Crystal  System  Method  Remark  Result
pristine Ru(0001)  reaction C8H17S* → C8H17* + S* at a full inhibitor layer of 1-octanethiol (bound by OctSH → C8H17S* + ½ H2; 5.7 per nm²), cell footprint 1.57 nm²  transition-state theory on optB88-vdW//r2SCAN+rVV10  r2SCAN+rVV10 missed its lab check on layers' densities and losses; the loss may only thin the layer; the product can fall back, so it assumes a further step that takes 1 s; the products may lie far above their lowest places; with estimated vibrations  log₁₀ of the net reaction rate per surface site (s⁻¹) at 150 °C, side reactions ignored -3.7; log₁₀ of the net reaction rate per surface site (s⁻¹) at 250 °C, side reactions ignored -3.0; log₁₀ of the net reaction rate per surface site (s⁻¹) at 350 °C, side reactions ignored -2.6; log₁₀ of the net reaction rate per surface site (s⁻¹) at 450 °C, side reactions ignored -2.3
bare TiN(100)  Mo(CO)6 adsorbed on a full inhibitor layer of thiophene (bound by thiophene → C4H3S* + ½ H2; 3.9 per nm²), less one molecule per cell,, 1.78 nm² cell  r2SCAN+rVV10  not checked against measurements  E_ads of the molecule (negative = bound) -1.11 eV
a-MoO3 with 4.1 OH/nm² (Mo native oxide model)  MoCl5 adsorbed on a full inhibitor layer of pyridine (bound by pyridine → C5H4N* + H*; 2.0 per nm²), less one molecule per cell,, cell footprint 1.46 nm²  r2SCAN+rVV10  not checked against measurements; its electronic state is in doubt; one patch of a glass that a learned potential made  E_ads of the molecule (negative = bound) -2.01 eV
amorphous HfO2 with 6.7 OH per 100 Å² of surface  full inhibitor layer of 1-octanethiol (bound by OctSH + OH* → C8H17S* + H2O), 1.19 nm² periodic slab, molecular surface concentration 4.2 nm⁻²  HSE06-D3(BJ)//r2SCAN+rVV10  r2SCAN+rVV10 missed its lab check on layers' densities and losses; one patch of a glass that a learned potential made; the full layer is unfavourable at 200 °C and 100 Pa  mean ΔE_r per molecule -0.42 eV
pristine W(110)  reaction MoO2(acac)2 → MoO(acac)2* + O* (MoO2(acac)2 = bis(acetylacetonato)dioxomolybdenum) at a full inhibitor layer of butanethiol (bound by BuSH → C4H9S* + ½ H2; 6.1 per nm²), less one molecule per cell,, cell footprint 1.48 nm²  rev-vdW-DF2//r2SCAN+rVV10  not checked against measurements; the inhibitors move aside, over an unknown barrier; the reference layer relaxed to a lower form; the top may be a constrained point on the way into the layer  E_TS relative to the separated reactants 2.74 eV; ΔE_TS, inhibited minus uninhibited surface, each at its best site 8.24 eV
pristine Cu(111)  reaction CoCp(CO)2 → Co(C5H5)(CO)* + CO* (CoCp(CO)2 = dicarbonyl(cyclopentadienyl)cobalt) at a full inhibitor layer of acetic acid (bound by AcOH → C2H3O2* + ½ H2; 6.7 per nm²), less one molecule per cell,, cell footprint 1.48 nm²  r2SCAN+rVV10  not checked against measurements; the inhibitors move aside, over an unknown barrier  E_TS relative to the separated reactants 0.93 eV; E_TS − E_IS, with the adsorbed state as initial state (IS) 1.63 eV; ΔE_TS, inhibited minus uninhibited surface, each at its best site 2.01 eV; reaction energy with the products still adsorbed, referenced to the separated reactants 0.76 eV
Si(100)-(2×1), with one H on each dimer atom, carrying the product of Ru(PhEt)(Et-chd) → Ru(PhEt)* + Et-chd  reaction RuH(PhEt)* + H2 → RuH2(PhEt·H)*, 1.18 nm² cell  r2SCAN+rVV10  not checked against measurements; a lower path may exist; the precursor's own reaction is doubtful  E_TS − E_IS, with the adsorbed state as initial state (IS) 1.25 eV; E_TS relative to the separated reactants 1.17 eV
methylated amorphous SiO2 (a model of SiOCH), with 2.8 Si-CH3 and 1.4 OH per nm²  reaction O-H* + Si(NCO)4 → O-Si(NCO)3* + HNCO at a full inhibitor layer of (dimethylamino)trimethylsilane (bound by SiMe3(NMe2) + H* → SiC3H9* + C2H7N; 0.7 per nm²), 1.45 nm² cell, gas at 10 Pa  transition-state theory on r2SCAN+rVV10  not checked against measurements; one patch of a glass that a learned potential made; the slab may have a lower form; with estimated vibrations  log₁₀ of the net reaction rate per surface site (s⁻¹) at 150 °C, side reactions ignored -14.9; log₁₀ of the net reaction rate per surface site (s⁻¹) at 250 °C, side reactions ignored -12.6; log₁₀ of the net reaction rate per surface site (s⁻¹) at 350 °C, side reactions ignored -11.0
pristine Mo(110)  Mo(CO)6 adsorbed on a full inhibitor layer of acetic acid (bound by AcOH → C2H3O* + O* + ½ H2; 3.9 per nm²), 1.54 nm² slab cell, gas phase at 10 Pa  transition-state theory on r2SCAN+rVV10  not checked against measurements; with estimated vibrations  log10(equilibrium coverage) of the molecularly adsorbed species at 250 °C, as a fraction of sites and with reactions neglected -7.8
monoclinic ZrO2(-111), hydroxylated (4.5 bridging OH per nm²)  reaction [C2H3O2]* + HfCl4 → Cl* + [C2H3O2]HfCl3* at a full inhibitor layer of acetic acid (bound by AcOH + OH* → C2H3O2* + H2O; 4.5 per nm²), less one molecule per cell,, 1.33 nm² slab cell, gas phase at 10 Pa  transition-state theory on r2SCAN+rVV10  not checked against measurements; a higher saddle may lie on the way; an unconfirmed saddle; with estimated vibrations  activation energy for reaction out of the adsorbed state from the Arrhenius equation at 250 °C 0.28 eV; log10 of the first-order pre-exponential factor for reaction of the adsorbed species in s⁻¹ at 250 °C 13.1; log10 k_fwd (k_fwd in s⁻¹, adsorbed reactant) at 250 °C 10.4; base-10 logarithm of the per-site forward rate in s⁻¹ at 250 °C, assuming no reverse reaction 4.1
a-Si3N4 surface at coverages of 4.3 nm⁻² for F and 4.3 nm⁻² for NH  tetrakis(ethylmethylamido)hafnium adsorbed, 1.16 nm² slab cell, gas phase at 10 Pa  transition-state theory on HSE06-D3(BJ)//r2SCAN+rVV10  not checked against measurements; crowded by its periodic images; one patch of a glass that a learned potential made; the slab has a lower form  log10(equilibrium coverage) of the molecularly adsorbed species at 250 °C, as a fraction of sites and with reactions neglected -4.9